Relaxed structures from a DFT study of C on Si's site near the interface of SiO2 on 4H-SiC(11-20)

They can include metastable forms and reference structures, such as a clean host or a free molecule. Learned potentials proposed many of the starting structures, and made any amorphous part.

A periodic cell (C81H4O57Si105), relaxed in HSE06:
247
Lattice="10.6618 0 0 0 10.0772 0 0.455 0.5969 26.1351" pbc="T T T"
Si 2.792 0.148 0.639
C 2.82 2.072 0.604
C 8.095 2.112 0.552
C 6.407 9.517 0.629
Si 8.109 0.207 0.738
C 4.541 7.073 0.675
Si 6.334 7.617 0.685
Si 1.017 2.632 0.786
Si 6.322 2.723 0.798
C 0.927 4.528 0.805
Si 4.565 5.185 0.75
Si 9.915 5.349 0.816
C 10.041 7.218 0.759
C 1.07 9.51 0.766
C 6.329 4.592 0.855
Si 1.166 7.666 0.909
Si 5.44 0.144 2.179
Si 0.118 0.167 2.239
Si 3.69 2.663 2.204
Si 9.012 2.725 2.159
C 7.263 7.105 2.243
C 3.665 9.612 2.211
C 9.006 9.655 2.248
C 5.453 2.032 2.282
C 0.112 2.051 2.277
C 3.678 4.547 2.266
C 9.02 4.616 2.295
Si 1.905 5.158 2.312
Si 7.243 5.221 2.342
Si 3.711 7.709 2.265
Si 9.039 7.768 2.252
C 1.976 7.028 2.39
C 8.125 2.084 3.737
C 6.348 9.613 3.741
Si 2.792 0.163 3.762
Si 8.118 0.191 3.775
C 2.785 2.055 3.756
Si 1.004 2.676 3.809
Si 6.343 2.678 3.806
C 1.01 4.557 3.84
C 6.342 4.569 3.848
Si 4.572 5.196 3.806
Si 9.904 5.209 3.828
C 4.605 7.095 3.789
C 9.909 7.111 3.798
Si 1.028 7.715 3.838
Si 6.372 7.728 3.783
C 1.02 9.605 3.777
Si 0.125 0.164 5.319
Si 5.455 0.165 5.3
C 0.119 2.055 5.338
C 5.454 2.058 5.337
Si 3.677 2.68 5.307
Si 9.008 2.689 5.305
C 3.683 4.57 5.339
C 9.012 4.576 5.349
C 7.246 7.101 5.326
Si 3.693 7.72 5.32
Si 9.017 7.73 5.328
C 3.681 9.61 5.303
C 9.005 9.621 5.311
Si 1.91 5.199 5.357
Si 7.236 5.205 5.373
C 1.917 7.095 5.36
Si 2.791 0.165 6.845
Si 8.116 0.169 6.847
C 2.789 2.06 6.845
C 8.114 2.061 6.844
C 6.341 9.615 6.844
Si 1.01 2.682 6.873
Si 6.34 2.684 6.878
C 1.023 4.57 6.889
C 6.344 4.572 6.918
Si 4.572 5.203 6.879
Si 9.908 5.205 6.874
C 4.578 7.097 6.852
C 9.909 7.101 6.86
Si 1.022 7.723 6.877
Si 6.351 7.725 6.855
C 1.013 9.612 6.857
C 5.457 2.075 8.425
C 10.773 2.06 8.406
Si 3.673 2.683 8.388
Si 8.999 2.681 8.388
C 3.7 4.571 8.423
C 9.012 4.567 8.39
Si 1.904 5.204 8.428
C 1.912 7.1 8.406
C 7.248 7.098 8.38
Si 3.687 7.721 8.382
Si 9.016 7.728 8.387
C 3.676 9.612 8.383
C 9.003 9.614 8.38
Si 5.457 10.238 8.397
Si 10.777 10.245 8.391
Si 7.253 5.21 8.451
C 8.102 2.047 9.921
C 2.762 2.055 9.901
Si 9.851 5.21 9.931
C 4.579 7.092 9.9
C 9.912 7.097 9.911
Si 1.016 7.726 9.931
Si 6.365 7.668 9.926
C 0.993 9.62 9.932
C 6.342 9.576 9.929
Si 2.772 10.241 9.916
Si 8.105 10.229 9.917
Si 0.984 2.686 9.953
Si 6.351 2.713 9.973
C 0.979 4.573 9.958
Si 4.611 5.207 9.963
C 6.453 4.641 10.101
Si 3.65 2.673 11.423
C 3.674 4.555 11.449
C 8.813 4.64 11.437
C 7.245 5.193 11.44
C 7.27 6.884 11.43
Si 3.69 7.713 11.42
Si 9.018 7.672 11.449
C 3.662 9.6 11.447
C 8.972 9.577 11.445
Si 5.432 10.235 11.444
C 5.426 2.053 11.476
C 10.72 2.093 11.504
Si 8.941 2.717 11.454
Si 1.908 5.206 11.467
C 1.918 7.1 11.452
Si 10.743 10.249 11.466
C 6.471 4.644 12.798
C 2.703 2.03 12.888
Si 4.626 5.163 12.941
Si 9.888 5.231 12.933
C 4.636 7.032 12.881
Si 6.384 7.679 12.919
C 8.066 2.031 12.982
Si 0.986 2.721 13.046
Si 6.339 2.724 12.985
C 1.036 4.617 13.014
C 9.944 7.107 12.99
Si 1.059 7.741 12.997
C 0.978 9.619 12.993
C 6.303 9.587 12.953
Si 2.745 10.23 12.974
Si 8.067 10.209 12.971
Si 3.558 2.592 14.393
Si 8.959 2.722 14.426
Si 7.298 5.305 14.386
Si 3.853 7.681 14.377
C 5.353 2.06 14.517
C 3.731 4.492 14.53
C 9.029 4.601 14.452
C 2.069 7.208 14.512
C 7.259 7.157 14.481
Si 9.014 7.701 14.509
C 3.705 9.527 14.466
C 8.976 9.555 14.454
Si 5.443 10.217 14.532
Si 10.683 10.216 14.496
C 10.704 2.035 14.58
Si 1.979 5.327 14.553
H 8.482 9.932 15.357
H 2.868 2.088 15.596
O 6.411 4.94 15.699
O 4.757 7.266 15.71
O 5.418 2.654 15.847
O 0.959 5.053 15.787
O 9.698 6.919 15.825
O 0.556 9.464 15.842
O 3.055 9.476 15.776
O 6.193 9.471 15.794
Si 4.971 4.256 15.938
Si 10.013 5.312 15.879
Si 6.289 7.827 15.944
Si 1.78 8.409 15.942
O 8.443 2.345 15.953
O 0.322 2.434 15.964
Si 9.678 2.816 16.921
O 9.602 4.434 17.187
O 1.66 7.626 17.338
O 4.399 4.609 17.391
O 6.926 7.497 17.405
O 9.683 2.093 18.328
Si 1.704 7.812 18.939
Si 7.146 8.116 18.902
Si 4.546 4.298 18.962
O 8.581 8.875 18.976
O 5.835 9.035 19.142
O 3.267 8.086 19.234
O 3.955 2.853 19.281
O 0.591 8.92 19.334
O 6.1 4.325 19.37
O 3.757 10.473 19.624
O 3.734 5.366 19.834
O 1.382 6.488 19.821
Si 9.317 2.136 19.896
Si 4.394 9.041 19.863
Si 9.807 9.222 19.997
O 7.77 2.483 20.136
O 7.187 7.071 20.125
Si 3.305 1.768 20.253
O 1.71 1.975 20.274
O 9.667 0.678 20.44
O 10.178 3.215 20.726
Si 6.872 3.709 20.651
Si 2.464 5.721 20.761
Si 0.997 2.99 21.309
O 7.73 4.882 21.332
O 1.768 4.405 21.366
O 9.716 8.441 21.399
O 4.578 8.666 21.423
Si 7.168 6.367 21.58
O 3.73 1.814 21.807
O 5.827 3.244 21.766
O 3.018 6.616 21.997
O 5.652 6.385 22.158
Si 4.396 7.38 22.385
Si 5.006 2.224 22.685
O 8.102 7.026 22.719
O 1.012 2.338 22.798
Si 8.981 8.372 22.827
O 5.898 0.94 23.023
O 7.984 9.591 23.159
O 4.378 7.884 23.916
Si 7.188 0.67 23.956
O 8.077 2.027 23.973
O 10.12 8.286 23.982
O 4.532 2.921 24.05
O 10.035 3.773 24.085
Si 0.856 3.145 24.186
O 2.221 4.029 24.375
O 7.588 4.556 24.479
Si 8.643 3.303 24.788
Si 3.636 3.667 25.148
Si 3.949 8.34 25.394
Si 10.293 8.974 25.427
O 6.476 10.47 25.413
Si 7.763 5.784 25.549
O 7.441 7.402 25.497
O 3.862 9.977 25.505
O 4.315 5.089 25.567
O 0.957 9.948 25.56
O 9.14 10.106 25.555
O 0.763 2.451 25.651
O 9.37 5.637 25.72
O 2.463 7.737 25.727
H 6.002 2.886 25.768
H 1.904 5.528 26.07

A periodic cell (C81H4O57Si105), relaxed in HSE06:
247
Lattice="10.6618 0 0 0 10.0772 0 0.455 0.5969 26.1351" pbc="T T T"
Si 2.799 0.149 0.637
C 2.827 2.074 0.601
C 8.103 2.113 0.55
C 6.414 9.519 0.627
Si 8.115 0.208 0.736
Si 4.571 5.187 0.748
C 4.548 7.074 0.672
Si 6.341 7.619 0.683
Si 1.024 2.633 0.784
Si 6.33 2.725 0.796
C 0.935 4.529 0.802
Si 9.922 5.35 0.814
C 10.048 7.219 0.757
C 1.077 9.511 0.764
C 6.336 4.594 0.853
Si 1.173 7.668 0.907
Si 5.447 0.145 2.177
Si 0.125 0.168 2.237
Si 3.697 2.664 2.202
Si 9.02 2.726 2.157
C 7.27 7.106 2.24
Si 9.046 7.77 2.25
C 3.672 9.614 2.209
C 9.013 9.656 2.246
C 5.46 2.034 2.28
C 0.119 2.053 2.275
C 3.684 4.549 2.264
C 9.027 4.618 2.293
Si 1.912 5.159 2.309
Si 7.251 5.223 2.341
Si 3.718 7.71 2.263
C 1.983 7.029 2.388
C 8.132 2.086 3.735
C 6.355 9.614 3.739
Si 2.799 0.165 3.76
Si 8.125 0.193 3.772
C 2.792 2.057 3.753
Si 1.011 2.677 3.807
Si 6.35 2.68 3.803
C 1.017 4.559 3.837
C 6.349 4.57 3.846
Si 4.579 5.198 3.803
Si 9.911 5.211 3.825
C 4.612 7.097 3.787
C 9.916 7.112 3.796
Si 1.036 7.717 3.836
Si 6.379 7.73 3.781
C 1.027 9.607 3.774
Si 0.132 0.166 5.316
Si 5.462 0.166 5.297
C 0.126 2.056 5.335
C 5.461 2.059 5.334
Si 3.684 2.682 5.304
Si 9.015 2.691 5.303
C 3.69 4.572 5.337
C 9.019 4.578 5.347
C 7.253 7.102 5.324
Si 3.7 7.722 5.318
Si 9.024 7.731 5.326
C 3.688 9.611 5.301
C 9.012 9.622 5.309
Si 1.917 5.201 5.354
Si 7.243 5.206 5.371
C 1.924 7.096 5.357
Si 2.798 0.167 6.843
Si 8.123 0.171 6.845
C 2.796 2.061 6.843
C 8.12 2.063 6.842
C 4.585 7.099 6.849
C 6.348 9.617 6.842
Si 1.017 2.684 6.871
Si 6.346 2.685 6.875
C 1.03 4.572 6.886
C 6.351 4.574 6.915
Si 4.579 5.205 6.876
Si 9.915 5.207 6.872
C 9.916 7.103 6.858
Si 1.029 7.725 6.875
Si 6.358 7.726 6.853
C 1.02 9.614 6.854
C 5.464 2.076 8.422
C 10.779 2.061 8.404
Si 3.68 2.685 8.386
Si 9.006 2.682 8.386
C 3.707 4.573 8.42
C 9.019 4.569 8.388
Si 1.911 5.206 8.426
Si 7.26 5.212 8.448
C 1.919 7.102 8.404
C 7.255 7.1 8.378
Si 3.694 7.723 8.379
Si 9.023 7.73 8.385
C 3.683 9.614 8.381
C 9.01 9.616 8.378
Si 5.463 10.24 8.394
Si 10.784 10.247 8.388
C 8.108 2.049 9.918
C 2.768 2.057 9.898
Si 0.991 2.688 9.95
Si 9.857 5.212 9.928
C 4.586 7.094 9.898
C 9.919 7.099 9.908
Si 1.023 7.728 9.929
Si 6.372 7.67 9.924
C 1 9.622 9.929
C 6.349 9.578 9.926
Si 2.778 10.243 9.913
Si 8.112 10.23 9.915
Si 6.358 2.715 9.97
C 0.986 4.574 9.956
Si 4.618 5.209 9.961
C 6.46 4.643 10.098
Si 3.656 2.675 11.42
C 3.681 4.557 11.446
C 8.82 4.641 11.434
C 7.252 5.195 11.437
C 7.277 6.887 11.427
C 1.924 7.102 11.45
Si 3.697 7.715 11.417
Si 9.025 7.674 11.446
C 3.669 9.602 11.444
C 8.978 9.579 11.443
Si 5.439 10.237 11.441
C 5.433 2.054 11.473
C 10.727 2.095 11.502
Si 8.948 2.719 11.451
Si 1.914 5.208 11.464
Si 10.75 10.251 11.463
C 6.478 4.645 12.796
C 2.71 2.032 12.885
Si 4.632 5.165 12.938
Si 9.894 5.233 12.93
C 4.643 7.034 12.878
Si 6.391 7.681 12.916
C 6.309 9.589 12.95
C 8.072 2.033 12.979
Si 0.992 2.722 13.043
Si 6.345 2.726 12.982
C 1.042 4.618 13.011
C 9.95 7.109 12.988
Si 1.065 7.743 12.994
C 0.985 9.62 12.99
Si 2.752 10.231 12.971
Si 8.073 10.21 12.968
Si 3.565 2.594 14.389
Si 8.966 2.724 14.423
C 9.035 4.603 14.449
Si 7.305 5.307 14.383
Si 3.86 7.683 14.375
C 5.36 2.062 14.514
C 3.738 4.494 14.527
Si 1.985 5.329 14.55
C 2.076 7.21 14.509
C 7.266 7.159 14.478
Si 9.021 7.702 14.506
C 3.711 9.529 14.463
C 8.982 9.557 14.451
Si 5.45 10.219 14.529
Si 10.689 10.218 14.493
C 10.711 2.037 14.577
H 8.489 9.933 15.354
H 2.875 2.09 15.592
O 6.417 4.942 15.697
O 4.764 7.269 15.707
O 5.424 2.656 15.844
O 0.965 5.055 15.784
O 9.704 6.921 15.822
O 0.563 9.466 15.839
O 3.061 9.478 15.773
O 6.199 9.473 15.791
O 8.45 2.347 15.95
Si 4.977 4.257 15.935
Si 10.019 5.314 15.875
Si 6.296 7.829 15.941
Si 1.786 8.411 15.939
O 0.329 2.436 15.962
Si 9.685 2.818 16.918
O 9.608 4.436 17.184
O 1.667 7.628 17.336
O 4.405 4.609 17.389
O 6.932 7.5 17.403
O 9.69 2.096 18.326
Si 1.709 7.812 18.936
Si 7.151 8.118 18.9
Si 4.551 4.297 18.96
O 8.586 8.877 18.974
O 5.839 9.037 19.139
O 3.274 8.081 19.234
O 3.97 2.848 19.278
O 0.597 8.921 19.332
O 6.106 4.33 19.368
O 3.754 10.469 19.62
O 3.734 5.36 19.831
O 1.385 6.488 19.818
Si 9.323 2.138 19.893
Si 4.398 9.041 19.861
Si 9.813 9.224 19.994
O 7.776 2.486 20.131
O 7.191 7.073 20.122
Si 3.312 1.768 20.25
O 1.718 1.984 20.27
O 9.673 0.68 20.436
Si 6.878 3.711 20.648
O 10.183 3.218 20.724
Si 2.467 5.722 20.759
Si 1.002 2.994 21.307
O 7.736 4.883 21.331
O 1.768 4.411 21.369
O 9.723 8.446 21.398
O 4.584 8.669 21.421
Si 7.173 6.369 21.577
O 3.737 1.812 21.803
O 5.833 3.244 21.763
O 3.024 6.619 21.992
O 5.658 6.386 22.155
Si 4.402 7.382 22.382
Si 5.012 2.225 22.683
O 8.107 7.028 22.715
O 1.018 2.34 22.796
Si 8.987 8.374 22.826
O 5.904 0.941 23.022
O 7.99 9.592 23.158
O 4.383 7.885 23.914
Si 7.194 0.672 23.955
O 8.083 2.029 23.971
O 4.537 2.923 24.047
O 10.125 8.287 23.98
O 10.041 3.774 24.083
Si 0.862 3.147 24.184
O 2.226 4.031 24.372
O 7.594 4.558 24.478
Si 8.649 3.305 24.787
Si 3.642 3.669 25.145
Si 3.955 8.341 25.392
Si 10.299 8.975 25.425
O 6.482 10.472 25.412
Si 7.77 5.786 25.548
O 7.448 7.404 25.495
O 3.869 9.978 25.502
O 0.77 2.453 25.648
O 4.322 5.09 25.565
O 0.963 9.949 25.558
O 9.147 10.107 25.554
O 9.377 5.639 25.718
O 2.469 7.738 25.725
H 6.012 2.889 25.765
H 1.914 5.527 26.068

A periodic cell (C81H4O57Si105, charge -1, net moment 1 μB), relaxed in HSE06:
247
Lattice="10.6618 0 0 0 10.0772 0 0.455 0.5969 26.1351" pbc="T T T"
C 8.11 2.119 0.545
Si 2.806 0.154 0.637
C 2.833 2.079 0.6
C 6.421 9.525 0.624
Si 8.123 0.214 0.734
Si 4.578 5.191 0.743
C 4.555 7.08 0.667
Si 6.348 7.625 0.677
Si 1.03 2.64 0.783
Si 6.337 2.731 0.791
C 0.942 4.536 0.795
C 6.343 4.601 0.841
Si 9.929 5.357 0.807
C 10.055 7.226 0.751
C 1.083 9.518 0.76
Si 1.179 7.675 0.906
Si 0.133 0.176 2.237
Si 5.455 0.153 2.175
Si 3.704 2.671 2.202
Si 9.027 2.734 2.155
C 7.278 7.113 2.23
Si 9.054 7.777 2.247
C 3.68 9.621 2.205
C 9.021 9.663 2.241
C 5.468 2.041 2.273
C 0.126 2.06 2.272
C 3.693 4.556 2.258
C 9.036 4.625 2.283
Si 1.92 5.166 2.306
Si 7.258 5.23 2.33
Si 3.726 7.717 2.262
C 1.991 7.037 2.383
C 8.14 2.094 3.729
C 6.363 9.623 3.732
Si 2.807 0.173 3.761
Si 8.134 0.201 3.771
C 2.8 2.065 3.751
Si 1.02 2.685 3.808
Si 6.357 2.688 3.8
C 1.027 4.567 3.83
C 6.359 4.578 3.827
Si 4.588 5.205 3.801
Si 9.922 5.219 3.819
C 4.621 7.105 3.781
C 9.925 7.12 3.787
Si 1.045 7.725 3.836
Si 6.388 7.739 3.774
C 1.035 9.615 3.77
Si 0.14 0.174 5.319
Si 5.469 0.177 5.296
C 0.136 2.065 5.332
C 5.469 2.068 5.327
Si 3.693 2.691 5.309
Si 9.024 2.7 5.303
C 3.701 4.581 5.332
C 9.032 4.587 5.333
C 7.263 7.113 5.308
Si 3.709 7.73 5.319
Si 9.034 7.74 5.323
C 3.695 9.62 5.297
C 9.021 9.632 5.303
Si 1.929 5.209 5.354
Si 7.255 5.216 5.353
C 1.933 7.105 5.352
Si 2.807 0.176 6.848
Si 8.13 0.182 6.845
C 2.806 2.071 6.844
C 8.128 2.073 6.835
C 4.596 7.108 6.844
C 9.928 7.112 6.847
Si 6.367 7.74 6.842
C 6.354 9.63 6.834
Si 1.027 2.693 6.876
Si 6.355 2.699 6.874
C 1.048 4.582 6.881
C 6.367 4.584 6.876
Si 4.597 5.212 6.878
Si 9.931 5.215 6.864
Si 1.041 7.733 6.877
C 1.029 9.622 6.852
C 5.474 2.096 8.421
C 10.786 2.069 8.401
Si 3.691 2.696 8.4
Si 9.013 2.695 8.387
C 3.736 4.583 8.426
C 9.036 4.579 8.367
Si 1.942 5.212 8.427
Si 7.275 5.225 8.409
C 1.934 7.11 8.399
C 7.263 7.112 8.351
Si 3.708 7.729 8.385
Si 9.032 7.739 8.381
C 3.692 9.622 8.379
C 9.016 9.626 8.373
Si 5.469 10.261 8.395
Si 10.79 10.255 8.393
C 2.772 2.056 9.904
C 8.11 2.061 9.912
C 1.021 4.577 9.938
Si 9.903 5.219 9.902
C 4.598 7.101 9.902
C 9.939 7.108 9.893
Si 1.036 7.734 9.93
Si 6.38 7.703 9.896
C 1.005 9.628 9.929
C 6.349 9.597 9.915
Si 2.784 10.244 9.921
Si 8.113 10.246 9.915
Si 0.997 2.693 9.956
Si 6.364 2.737 9.992
C 6.5 4.672 10.041
Si 4.646 5.215 9.994
C 7.489 5.369 11.043
C 7.324 6.899 11.338
Si 3.657 2.668 11.441
C 8.852 4.667 11.37
Si 3.697 7.696 11.433
Si 9.042 7.703 11.427
C 3.664 9.588 11.447
C 8.982 9.595 11.436
C 5.429 2.045 11.479
C 10.714 2.106 11.5
Si 8.922 2.737 11.459
C 3.682 4.546 11.469
Si 1.915 5.198 11.48
C 1.918 7.094 11.452
Si 5.435 10.229 11.451
Si 10.746 10.263 11.467
C 2.696 2.019 12.905
Si 9.844 5.23 12.931
C 4.627 6.981 12.884
Si 6.386 7.596 12.901
C 6.298 9.538 12.947
C 8.039 2.019 12.98
C 1.005 4.612 13.018
Si 4.584 5.094 13.039
C 9.925 7.104 12.983
Si 1.045 7.727 12.998
C 0.969 9.609 12.991
Si 2.74 10.216 12.976
Si 8.051 10.198 12.966
Si 0.975 2.717 13.051
Si 6.278 2.681 13.063
C 6.25 4.462 13.207
Si 3.531 2.56 14.443
Si 8.932 2.71 14.419
Si 3.834 7.638 14.371
C 8.956 9.532 14.449
C 8.988 4.584 14.46
Si 7.206 5.23 14.503
C 7.234 7.104 14.483
C 2.042 7.181 14.516
Si 8.977 7.674 14.503
C 3.686 9.478 14.454
Si 5.422 10.156 14.549
Si 10.662 10.2 14.493
C 5.307 1.962 14.557
C 10.683 2.021 14.577
C 3.636 4.466 14.605
Si 1.932 5.298 14.589
H 8.457 9.914 15.346
H 2.831 2.031 15.63
O 4.719 7.233 15.72
O 5.482 2.677 15.815
O 0.899 5.052 15.819
O 9.659 6.909 15.832
O 0.537 9.449 15.842
O 6.17 9.41 15.81
O 3.035 9.453 15.767
Si 4.987 4.264 15.947
Si 9.957 5.298 15.882
Si 6.265 7.764 15.942
Si 1.76 8.391 15.929
O 8.424 2.313 15.951
O 0.3 2.421 15.965
O 6.414 5.051 15.96
Si 9.652 2.803 16.911
O 9.551 4.416 17.197
O 1.646 7.619 17.339
O 4.325 4.528 17.404
O 6.905 7.486 17.422
O 9.673 2.08 18.326
Si 1.702 7.795 18.932
Si 7.132 8.118 18.898
Si 4.533 4.257 18.96
O 8.576 8.867 18.979
O 3.277 8.03 19.233
O 5.827 9.051 19.151
O 4.033 2.784 19.323
O 0.598 8.914 19.343
O 6.088 4.348 19.373
O 3.672 10.418 19.648
O 1.369 6.48 19.829
Si 9.303 2.127 19.887
O 3.695 5.292 19.854
Si 4.38 9.015 19.859
Si 9.807 9.215 19.99
O 7.757 2.482 20.133
O 7.17 7.089 20.14
Si 3.304 1.74 20.272
O 1.719 2.013 20.275
O 9.659 0.671 20.439
Si 6.86 3.713 20.64
O 10.16 3.201 20.733
Si 2.443 5.708 20.771
Si 0.979 2.996 21.317
O 7.724 4.881 21.33
O 1.715 4.425 21.411
O 9.72 8.436 21.397
O 4.579 8.648 21.42
Si 7.164 6.367 21.581
O 3.73 1.774 21.828
O 5.818 3.242 21.76
O 3.017 6.605 21.998
O 5.653 6.372 22.173
Si 4.395 7.367 22.385
Si 5.012 2.216 22.683
O 8.104 7.024 22.721
O 1.009 2.326 22.801
Si 8.987 8.368 22.823
O 5.917 0.942 23.019
O 7.997 9.592 23.158
O 4.38 7.884 23.913
Si 7.206 0.675 23.953
O 8.096 2.032 23.965
O 4.543 2.917 24.049
O 10.129 8.288 23.977
O 10.05 3.782 24.083
Si 0.867 3.145 24.183
O 2.235 4.026 24.366
O 7.604 4.562 24.469
Si 8.657 3.309 24.783
Si 3.649 3.668 25.144
Si 3.96 8.347 25.391
Si 10.305 8.98 25.421
O 6.49 10.481 25.408
Si 7.777 5.793 25.538
O 7.453 7.411 25.486
O 3.874 9.983 25.498
O 9.152 10.113 25.548
O 0.775 2.457 25.65
O 4.328 5.093 25.559
O 0.968 9.956 25.552
O 9.384 5.65 25.708
O 2.473 7.746 25.722
H 6.023 2.897 25.757
H 1.922 5.532 26.06

A periodic cell (C81H4O57Si105, charge -2), relaxed in HSE06:
247
Lattice="10.6618 0 0 0 10.0772 0 0.455 0.5969 26.1351" pbc="T T T"
C 8.112 2.122 0.545
Si 2.808 0.155 0.641
C 2.834 2.081 0.6
C 6.422 9.527 0.626
Si 8.125 0.216 0.739
Si 4.58 5.193 0.748
C 4.556 7.082 0.667
Si 6.35 7.627 0.682
Si 1.032 2.642 0.789
Si 6.338 2.734 0.797
C 0.945 4.538 0.795
C 6.346 4.604 0.842
Si 9.931 5.358 0.811
C 10.056 7.228 0.751
C 1.084 9.52 0.761
Si 1.18 7.676 0.91
Si 0.135 0.177 2.242
Si 5.457 0.156 2.181
Si 3.706 2.673 2.209
Si 9.028 2.736 2.163
C 7.28 7.115 2.23
C 3.681 9.623 2.205
C 9.023 9.665 2.241
C 5.47 2.044 2.275
C 0.128 2.061 2.273
C 3.695 4.558 2.259
C 9.038 4.627 2.282
Si 1.923 5.167 2.312
Si 7.261 5.232 2.337
Si 3.728 7.718 2.268
Si 9.055 7.778 2.252
C 1.993 7.038 2.383
C 8.141 2.095 3.729
C 6.364 9.625 3.732
Si 2.809 0.175 3.767
Si 8.135 0.203 3.777
C 2.802 2.067 3.752
Si 1.022 2.688 3.815
Si 6.359 2.693 3.809
C 1.03 4.569 3.831
C 6.364 4.582 3.828
Si 4.593 5.205 3.81
Si 9.923 5.22 3.824
C 4.623 7.106 3.782
C 9.927 7.122 3.786
Si 1.046 7.726 3.841
Si 6.39 7.74 3.781
C 1.036 9.616 3.771
Si 0.14 0.176 5.325
Si 5.471 0.183 5.303
C 0.136 2.066 5.333
C 5.472 2.074 5.33
Si 3.696 2.695 5.316
Si 9.024 2.704 5.312
C 3.706 4.584 5.335
C 9.034 4.589 5.329
C 7.266 7.115 5.306
Si 3.711 7.73 5.327
Si 9.035 7.739 5.329
C 3.697 9.621 5.297
C 9.021 9.632 5.302
Si 1.935 5.209 5.361
Si 7.254 5.215 5.373
C 1.936 7.106 5.351
Si 8.127 0.184 6.849
C 2.805 2.071 6.843
C 8.126 2.071 6.834
C 4.598 7.108 6.844
C 9.929 7.11 6.847
Si 6.368 7.739 6.846
C 6.353 9.632 6.831
Si 2.806 0.177 6.853
Si 1.026 2.696 6.882
Si 6.359 2.721 6.885
C 1.051 4.582 6.877
C 6.385 4.599 6.893
Si 4.618 5.21 6.891
Si 9.931 5.208 6.869
Si 1.04 7.73 6.882
C 1.029 9.621 6.851
C 9.052 4.557 8.35
C 7.261 7.127 8.347
C 5.47 2.095 8.418
C 10.787 2.064 8.402
Si 3.692 2.7 8.404
Si 9.014 2.695 8.387
C 3.731 4.584 8.424
Si 1.939 5.209 8.434
C 1.937 7.109 8.397
Si 3.71 7.725 8.389
Si 9.028 7.739 8.388
C 3.692 9.62 8.378
C 9.016 9.629 8.372
Si 5.467 10.267 8.394
Si 10.79 10.256 8.397
Si 7.32 5.25 8.517
C 2.768 2.055 9.904
C 8.104 2.062 9.912
C 1.01 4.585 9.932
Si 9.84 5.228 9.907
C 4.599 7.095 9.902
C 9.945 7.114 9.89
Si 1.035 7.73 9.93
Si 6.384 7.715 9.892
C 1.007 9.626 9.928
C 6.343 9.606 9.911
Si 2.783 10.244 9.922
Si 8.109 10.251 9.916
Si 0.992 2.707 9.956
Si 6.352 2.74 9.995
C 6.458 4.636 10.035
Si 4.647 5.2 9.999
C 7.623 5.44 10.778
C 7.336 6.904 11.305
Si 3.654 2.666 11.443
C 8.87 4.641 11.376
Si 3.695 7.685 11.43
Si 9.038 7.709 11.415
C 3.661 9.58 11.446
C 8.984 9.6 11.434
C 5.422 2.034 11.485
C 10.713 2.102 11.499
Si 8.919 2.742 11.461
C 3.667 4.542 11.475
Si 1.901 5.19 11.474
C 1.915 7.089 11.453
Si 5.432 10.224 11.452
Si 10.745 10.264 11.464
C 2.689 2.011 12.906
Si 9.827 5.215 12.922
C 4.623 6.969 12.883
Si 6.393 7.562 12.88
C 6.297 9.52 12.944
C 8.031 2.008 12.983
Si 0.969 2.715 13.046
C 0.995 4.608 13.021
Si 4.577 5.082 13.039
C 9.916 7.095 12.979
Si 1.036 7.718 12.993
C 0.964 9.602 12.991
Si 2.736 10.208 12.972
Si 8.046 10.19 12.962
Si 6.27 2.675 13.065
C 6.227 4.443 13.248
Si 3.525 2.552 14.443
Si 8.924 2.705 14.416
Si 3.831 7.627 14.364
C 3.683 9.466 14.449
C 8.952 9.522 14.447
C 8.983 4.578 14.47
Si 7.199 5.219 14.509
C 7.23 7.093 14.483
C 2.035 7.174 14.514
Si 8.971 7.664 14.495
Si 5.421 10.143 14.54
Si 10.656 10.194 14.488
C 5.299 1.947 14.558
C 10.675 2.015 14.574
C 3.622 4.459 14.608
Si 1.921 5.288 14.586
H 8.451 9.905 15.342
H 2.826 2.023 15.632
O 4.712 7.226 15.721
O 5.485 2.67 15.813
O 0.893 5.052 15.825
O 9.653 6.906 15.835
O 0.534 9.447 15.843
O 3.033 9.447 15.765
O 6.164 9.4 15.81
Si 4.994 4.26 15.926
Si 9.95 5.294 15.879
Si 6.261 7.753 15.93
Si 1.756 8.387 15.917
O 8.422 2.306 15.956
O 0.298 2.416 15.964
O 6.417 5.055 15.984
Si 9.652 2.803 16.904
O 9.553 4.413 17.205
O 1.645 7.624 17.337
O 4.325 4.514 17.393
O 6.896 7.487 17.424
O 9.677 2.08 18.324
Si 4.535 4.255 18.944
Si 1.701 7.798 18.924
Si 7.129 8.121 18.889
O 8.573 8.871 18.981
O 3.276 8.028 19.238
O 5.827 9.059 19.157
O 4.049 2.781 19.329
O 0.599 8.917 19.347
O 6.087 4.357 19.374
O 3.664 10.417 19.654
O 3.69 5.285 19.844
O 1.367 6.485 19.827
Si 9.305 2.131 19.88
Si 4.379 9.016 19.858
Si 9.806 9.22 19.988
O 7.759 2.489 20.132
O 7.168 7.096 20.139
Si 3.309 1.744 20.274
O 1.725 2.023 20.276
O 9.657 0.675 20.44
Si 6.861 3.72 20.637
O 10.161 3.203 20.732
Si 2.445 5.71 20.762
Si 0.98 3.002 21.317
O 7.725 4.887 21.328
O 1.712 4.433 21.41
O 9.722 8.442 21.397
O 4.579 8.651 21.422
Si 7.165 6.373 21.578
O 3.735 1.776 21.83
O 5.822 3.246 21.761
O 3.021 6.605 21.991
O 5.654 6.376 22.174
Si 4.395 7.37 22.385
Si 5.016 2.222 22.686
O 8.105 7.03 22.717
O 1.012 2.332 22.801
Si 8.988 8.374 22.824
O 5.922 0.948 23.021
O 7.997 9.598 23.156
O 4.376 7.886 23.913
Si 7.211 0.681 23.958
O 8.1 2.037 23.965
O 4.545 2.924 24.049
O 10.129 8.294 23.978
O 10.052 3.784 24.083
Si 0.871 3.15 24.186
O 2.24 4.029 24.363
O 7.609 4.567 24.469
Si 8.659 3.313 24.79
Si 3.651 3.671 25.15
Si 3.96 8.348 25.395
Si 10.305 8.983 25.426
O 6.492 10.483 25.409
Si 7.779 5.795 25.543
O 7.454 7.414 25.485
O 3.875 9.986 25.498
O 9.151 10.116 25.547
O 0.78 2.461 25.649
O 4.33 5.096 25.559
O 0.967 9.961 25.553
O 9.388 5.654 25.707
O 2.472 7.749 25.721
H 6.026 2.902 25.759
H 1.927 5.534 26.062
